crystal; symmetry; case; method; defect formation energy [eV]
Sr3B2S6; C2/c; neutral missing boron atom (v_B), boron chemical potential at its upper limit; r2SCANh; 3.02
Ta3MoN2; P4mm; neutral missing nitrogen atom (v_N), nitrogen chemical potential at its upper limit; r2SCAN meta-GGA; 2.88